Computed values

HSE06 hybrid DFT predicts that a Si dangling bond (backed by three N) with As in place of the Si near the interface of Si3N4 on the polar faces of Al0.25Ga0.75N (5.1 Å into the amorphous Si3N4 from interface 2, the N face, (000-1), of Al0.25Ga0.75N against Si3N4) (remark: one site in one model; shallow levels aren't counted) has an equilibrium trap charge state with the Fermi level at E$_{v}$ of Al$_{0.25}$Ga$_{0.75}$N of 0.00 e and a stable charge state at the CBM of Al$_{0.25}$Ga$_{0.75}$N of -2 e.